First-principles data

formula; symmetry; theory; result
Na4BaBi2; R-3m; vdW-DF-cx; "arithmetic mean of the Voigt and Reuss shear moduli 13.96 GPa; Hill-averaged Young's modulus 34.26 GPa; elastic stiffness coefficient c11 47.19 GPa; elastic stiffness coefficient c12 11.45 GPa; elastic stiffness coefficient c13 11.08 GPa; elastic stiffness coefficient c33 30.69 GPa"
Br2HgI2Pb; C2/m, No. 12; DFT (LDA); "arithmetic mean of the Voigt and Reuss shear moduli 6.52 GPa; Hill-averaged Young's modulus 17.59 GPa; Voigt-Reuss-Hill Poisson ratio ν_VRH 0.348"
Ba2Ga2O5; C2/m, No. 12; SevenNet-l3i5 (machine-learned potential); "arithmetic mean of the Voigt and Reuss shear moduli 43.14 GPa; Hill-averaged Young's modulus 110.8 GPa; Voigt-Reuss-Hill Poisson ratio ν_VRH 0.285; longitudinal sound speed in the polycrystalline material 4.958 km/s; polycrystalline transverse sound velocity 2.721 km/s; Debye temperature derived from elastic moduli 361.1 K"
Al2OY6; Fm-3m, No. 225; DFT-PBEsol; "arithmetic mean of the Voigt and Reuss shear moduli 42.21 GPa; Hill-averaged Young's modulus 104.8 GPa; elastic stiffness coefficient c11 115.2 GPa; elastic stiffness coefficient c12 43.92 GPa; elastic stiffness coefficient c44 47.28 GPa; Voigt-Reuss-Hill Poisson ratio ν_VRH 0.242"
Al2GaB6; R-3m; PET-MAD-S 1.6 (machine-learned potential); "arithmetic mean of the Voigt and Reuss shear moduli 123.5 GPa; Hill-averaged Young's modulus 302.4 GPa; highest Γ-point phonon frequency of the simulation cell 927.4 cm⁻¹; excess enthalpy over a mechanical mixture of P6/mmm AlB2 and P6/mmm GaB2 29.30 meV/atom; Voigt-Reuss-Hill Poisson ratio ν_VRH 0.225"
Al2P4SnZn; I-42m, No. 121; PET-OMAD-S (machine-learned potential); "arithmetic mean of the Voigt and Reuss shear moduli 39.30 GPa; Hill-averaged Young's modulus 100.7 GPa; elastic stiffness coefficient c11 110.8 GPa; elastic stiffness coefficient c12 60.36 GPa; elastic stiffness coefficient c13 59.14 GPa; elastic stiffness coefficient c33 112.1 GPa"
HgZn3Se2Te2; P3m1; DFT-PBEsol; "arithmetic mean of the Voigt and Reuss shear moduli 20.13 GPa; Hill-averaged Young's modulus 53.43 GPa; elastic stiffness coefficient c11 76.62 GPa; elastic stiffness coefficient c12 39.05 GPa; elastic stiffness coefficient c13 33.05 GPa; elastic stiffness coefficient c33 102.6 GPa"
TaPt3; Pm-3m; PET-OMat-S (machine-learned potential); "arithmetic mean of the Voigt and Reuss shear moduli 60.45 GPa; Hill-averaged Young's modulus 169.2 GPa; elastic stiffness coefficient c11 341.9 GPa; elastic stiffness coefficient c12 251.3 GPa; elastic stiffness coefficient c44 73.33 GPa; Voigt-Reuss-Hill Poisson ratio ν_VRH 0.400"